NiMg11Sr [C2/m, no. 12]
functional: r²SCAN
main component V_zz of the EFG tensor at Sr: 1.35 ×10²¹ V/m²
quadrupole asymmetry parameter for strontium: 0.52
size of the Sr NMR quadrupolar coupling C_Q: 9.92 MHz
highest-frequency Sr NQR line: 1.62 MHz
main component V_zz of the EFG tensor at Ni: -0.96 ×10²¹ V/m²
quadrupole asymmetry parameter for nickel: 0.30